When Sn3C2Ge [P63mc] (-1.5% biaxial strain in the (11-20) plane) is calculated with PET-OMAD-S (machine-learned potential), the E_strain is 4.389 meV/atom and the avg. in-plane stress (+ = tension) is -2.458 GPa. We ran RPBE on GeSn5 [P3m1, no. 156] ([0001] axis strained uniaxially by -3%) and found that its calculated E_gap is 0.0 eV.